rutile TiO2 (P42/mnm) / HSE / electronic permittivity 6.04 / refractive index 2.46 / birefringence 0.207 / reflectance below the gap 0.178 / electronic polarisability 4.67 Å³ per formula unit; vs measured: electronic permittivity 7.37 (rutile, weighted mean over directions), refractive index 2.7 (rutile, visible), size of the birefringence 0.287 (rutile, mean value)